First-principles data

Formula	Case	Functional	Remark	Result
the reaction Ta(CO)2* → Ta(CO)* + CO* on Si-terminated TaSi2(10-12)	-	harmonic transition-state theory on RPBE//rev-vdW-DF2	the barrier may be too low, as DFT didn't follow the whole path	log10(kf/s⁻¹) at 200 °C 5.7; log10(kf/s⁻¹) at 300 °C 6.9; log10(kf/s⁻¹) at 400 °C 7.7
CH₂* → CH* + H* on the Si-terminated Mo₅Si₃(110) surface	-	harmonic transition-state theory on rev-vdW-DF2	this method missed its lab check on barriers	log10(kf/s⁻¹) at 200 °C 7.9; log10(kf/s⁻¹) at 300 °C 8.8; log10(kf/s⁻¹) at 400 °C 9.4; log10(k_rev/s⁻¹) at 300 °C, per site at unit coverages 6.0
SiCl₃* dissociation to SiCl₂* + Cl* at the (111) surface of nickel	-	harmonic transition-state theory on r2SCAN+rVV10//rev-vdW-DF2	the same calculation in rev-vdW-DF2 missed its lab check on barriers	log10(kf/s⁻¹) at 200 °C 12.2; log10(kf/s⁻¹) at 300 °C 12.2; log10(kf/s⁻¹) at 400 °C 12.2; log10(k_rev/s⁻¹) at 300 °C, per site at unit coverages 5.3
surface step CH₃CH₂C(O)CCCHCHCH* + O* → CH₃CH₂C(O)CCCHCHC* + OH* on the (321) face of molybdenum	-	harmonic transition-state theory on r2SCAN+rVV10//rev-vdW-DF2	the same calculation in rev-vdW-DF2 missed its lab check on barriers	log10(kf/s⁻¹) at 200 °C, per site at unit coverages -1.8; log10(kf/s⁻¹) at 300 °C, per site at unit coverages 0.9; log10(kf/s⁻¹) at 400 °C, per site at unit coverages 2.7; log10(k_rev/s⁻¹) at 300 °C, per site at unit coverages 2.8
dissociation of adsorbed SiCl₃OCH(CH₃)₂ into adsorbed SiCl₂OCH(CH₃)₂ and Cl on Si/Ti-terminated C54 TiSi₂(131) (a < b < c setting)	-	harmonic transition-state theory on optB88-vdW//rev-vdW-DF2	the same calculation in rev-vdW-DF2 missed its lab check on barriers	log10(kf/s⁻¹) at 200 °C 11.4; log10(kf/s⁻¹) at 300 °C 11.6; log10(kf/s⁻¹) at 400 °C 11.8; log10(k_rev/s⁻¹) at 300 °C, per site at unit coverages -9.8; log10 of the reactive uptake coefficient per gas-surface collision at T = 300 °C 0.0
the reaction Ti(N(CH3)2)(NH3)(Cp)* → Ti(HN(CH3)2)(NH2)(Cp)* on N/Ti-terminated TiN(100)	-	harmonic transition-state theory on optB88-vdW//rev-vdW-DF2	the same calculation in rev-vdW-DF2 missed its lab check on barriers; further bonds break past the saddle	log10(kf/s⁻¹) at 200 °C 2.2; log10(kf/s⁻¹) at 300 °C 3.9; log10(kf/s⁻¹) at 400 °C 5.2; log10 of the reverse rate coefficient in s⁻¹ at 300 °C 4.1
decomposition of adsorbed SiBrI₂ to adsorbed SiI₂ and adsorbed Br on the silicon-terminated (101̄1) face of hexagonal MoSi₂	-	harmonic transition-state theory on rev-vdW-DF2	this method missed its lab check on barriers; the surface itself rearranges	log10(kf/s⁻¹) at 200 °C 9.4; log10(kf/s⁻¹) at 300 °C 10.0; log10(kf/s⁻¹) at 400 °C 10.4; log10(k_rev/s⁻¹) at 300 °C, per site at unit coverages 2.9
surface step CH₃CH(CH₃)NC(CH₃)N* + O* → CH₃C(CH₃)NC(CH₃)N* + OH* on the (111) face of copper	-	harmonic transition-state theory on optB88-vdW//rev-vdW-DF2	the same calculation in rev-vdW-DF2 missed its lab check on barriers	log10(kf/s⁻¹) at 200 °C, per site at unit coverages 3.9; log10(kf/s⁻¹) at 300 °C, per site at unit coverages 5.5; log10(kf/s⁻¹) at 400 °C, per site at unit coverages 6.6; log10(k_rev/s⁻¹) at 300 °C, per site at unit coverages 2.2
CH₃CH₂CH₃* dissociation to CH₃CHCH₃* + H* on the CoSi(100) surface exposing both Co and Si	-	harmonic transition-state theory on r2SCAN+rVV10//rev-vdW-DF2	the same calculation in rev-vdW-DF2 missed its lab check on barriers; the slab's lower magnetic state isn't used	log10(kf/s⁻¹) at 200 °C 5.5; log10(kf/s⁻¹) at 300 °C 6.6; log10(kf/s⁻¹) at 400 °C 7.4; log10(k_rev/s⁻¹) at 300 °C, per site at unit coverages 8.5; log10 of the reactive uptake coefficient per gas-surface collision at T = 300 °C -4.0
AlH₃Cl* → AlH₂Cl* + H* on the Al-terminated Al₃Ti(110) surface	-	harmonic transition-state theory on rev-vdW-DF2	this method missed its lab check on barriers; the saddle is mainly another motion than the bond's breaking	log10(kf/s⁻¹) at 200 °C 11.1; log10(kf/s⁻¹) at 300 °C 11.4; log10(kf/s⁻¹) at 400 °C 11.6; log10(k_rev/s⁻¹) at 300 °C, per site at unit coverages 10.8
reaction CH3N* → CH2N* + H* on Si-terminated ZrSi2(021) (axes c < a < b)	-	harmonic transition-state theory on rev-vdW-DF2	this method missed its lab check on barriers	log10(kf/s⁻¹) at 200 °C 5.0; log10(kf/s⁻¹) at 300 °C 6.3; log10(kf/s⁻¹) at 400 °C 7.2; log10(k_rev/s⁻¹) at 300 °C, per site at unit coverages 7.4
surface step CH₂CHCHCH₂* + O* → CH₂CHCHCH* + OH* on the (101̄1) face of ruthenium	-	harmonic transition-state theory on rev-vdW-DF2	this method missed its lab check on barriers	log10(kf/s⁻¹) at 200 °C, per site at unit coverages 0.2; log10(kf/s⁻¹) at 300 °C, per site at unit coverages 2.5; log10(kf/s⁻¹) at 400 °C, per site at unit coverages 4.2; log10(k_rev/s⁻¹) at 300 °C, per site at unit coverages 4.4
reaction Mo(HN(CH3)2)(N(CH3)2)N* → Mo(N(CH3)2)N* + HN(CH3)2* on Mo/N-terminated β-Mo2N(001)	-	harmonic transition-state theory on optB88-vdW//rev-vdW-DF2	the same calculation in rev-vdW-DF2 missed its lab check on barriers	log10(kf/s⁻¹) at 200 °C 2.9; log10(kf/s⁻¹) at 300 °C 4.8; log10(kf/s⁻¹) at 400 °C 6.1; log10(k_rev/s⁻¹) at 300 °C, per site at unit coverages 3.3
the reaction Al(C2H5)I2* → AlI2* + C2H5* on Al/Sc-terminated Al3Sc(111)	-	harmonic transition-state theory on rev-vdW-DF2	this method missed its lab check on barriers	log10(kf/s⁻¹) at 200 °C 0.8; log10(kf/s⁻¹) at 300 °C 2.9; log10(kf/s⁻¹) at 400 °C 4.3; log10(k_rev/s⁻¹) at 300 °C, per site at unit coverages 7.2; log10 of the reactive uptake coefficient per gas-surface collision at T = 300 °C 0.0
surface step AlH₂(N(CH₃)₂)* → AlH(N(CH₃)₂)* + H* on the Al/Rh-terminated RhAl(110) surface	-	harmonic transition-state theory on rev-vdW-DF2	this method missed its lab check on barriers	log10(kf/s⁻¹) at 200 °C 12.9; log10(kf/s⁻¹) at 300 °C 13.0; log10(kf/s⁻¹) at 400 °C 13.0; log10(k_rev/s⁻¹) at 300 °C, per site at unit coverages 12.0; log10 of the reactive uptake coefficient per gas-surface collision at T = 300 °C 0.0
reaction AlH3(N(CH3)3)* → AlH3* + N(CH3)3* on Al-terminated θ-CuAl2(001) precovered with 8.2 Cl per nm²	slab area 1.46 × 10⁻¹⁴ cm² per cell	harmonic transition-state theory on r2SCAN+rVV10//rev-vdW-DF2	the same calculation in rev-vdW-DF2 missed its lab check on clean surfaces' barriers; the surface itself rearranges; no saddle, and the path may rise further; may be too fast, as any rise to the separated fragments isn't counted	log10(kf/s⁻¹) at 200 °C -1.3; log10(kf/s⁻¹) at 300 °C 1.4; log10(kf/s⁻¹) at 400 °C 3.4
the reaction N2H4* → NH2NH* + H* on Rh(111) precovered with 6.0 Cl per nm²	1.01 nm² cell	harmonic transition-state theory on RPBE//rev-vdW-DF2	-	log10(kf/s⁻¹) at 200 °C 2.4; log10(kf/s⁻¹) at 300 °C 4.4; log10(kf/s⁻¹) at 400 °C 5.8; log10(k_rev/s⁻¹) at 300 °C, per site at unit coverages 6.2
cyclo[CCCHCHCHCH]* → CCHCHCHCHC* on Si-terminated Mo₃Si(110)	-	harmonic transition-state theory on rev-vdW-DF2	this method missed its lab check on barriers	log10(kf/s⁻¹) at 200 °C -1.4; log10(kf/s⁻¹) at 300 °C 1.2; log10(kf/s⁻¹) at 400 °C 3.1; log10 of the reverse rate coefficient in s⁻¹ at 300 °C 4.5
the reaction Al(CH2CHCH2)I2* → AlI2* + CH2CHCH2* on Al/Ir-terminated IrAl(110)	-	harmonic transition-state theory on rev-vdW-DF2	this method missed its lab check on barriers	log10(kf/s⁻¹) at 200 °C 2.8; log10(kf/s⁻¹) at 300 °C 4.7; log10(kf/s⁻¹) at 400 °C 6.0; log10(k_rev/s⁻¹) at 300 °C, per site at unit coverages 4.6; log10 of the reactive uptake coefficient per gas-surface collision at T = 300 °C 0.0
H loss from Ta(NH₂)F₄* to give Ta(NH)F₄* and H* on the N-terminated (101̄1) facet of epsilon-TaN	-	harmonic transition-state theory on rev-vdW-DF2	this method missed its lab check on barriers	log10(kf/s⁻¹) at 200 °C 0.3; log10(kf/s⁻¹) at 300 °C 2.5; log10(kf/s⁻¹) at 400 °C 4.0; log10(k_rev/s⁻¹) at 300 °C, per site at unit coverages -6.5
surface step CH₃NC(CH₃)NC* + O* → CH₂NC(CH₃)NC* + OH* on the (111) face of iridium	-	harmonic transition-state theory on rev-vdW-DF2	this method missed its lab check on barriers	log10(kf/s⁻¹) at 200 °C, per site at unit coverages 1.4; log10(kf/s⁻¹) at 300 °C, per site at unit coverages 3.4; log10(kf/s⁻¹) at 400 °C, per site at unit coverages 4.8; log10(k_rev/s⁻¹) at 300 °C, per site at unit coverages 2.1
the reaction AlCpI* → Al(Cp)* + I* on Al/Ni-terminated NiAl(110)	-	harmonic transition-state theory on r2SCAN+rVV10//rev-vdW-DF2	the same calculation in rev-vdW-DF2 missed its lab check on barriers; no saddle was found on the path	log10(kf/s⁻¹) at 200 °C 13.0; log10(kf/s⁻¹) at 300 °C 13.0; log10(kf/s⁻¹) at 400 °C 13.1; log10(k_rev/s⁻¹) at 300 °C, per site at unit coverages 6.9
the reaction CHCCCHCHC* → CHCHCCCH* + C* on Ni/Si-terminated NiSi(111)	-	harmonic transition-state theory on r2SCAN+rVV10//rev-vdW-DF2	the same calculation in rev-vdW-DF2 missed its lab check on barriers	log10(kf/s⁻¹) at 200 °C -1.2; log10(kf/s⁻¹) at 300 °C 1.3; log10(kf/s⁻¹) at 400 °C 3.1
SiH₃OC(CH₃)(CHC(CH₃)(O))* → acac* + SiH₃* on Co/Si-terminated CoSi₂(110)	acac: acetylacetonate	harmonic transition-state theory on r2SCAN+rVV10//rev-vdW-DF2	the same calculation in rev-vdW-DF2 missed its lab check on barriers; a lower, chelated state may have been missed; it probably has a faster way to split	log10(kf/s⁻¹) at 200 °C 3.0; log10(kf/s⁻¹) at 300 °C 4.6; log10(kf/s⁻¹) at 400 °C 5.7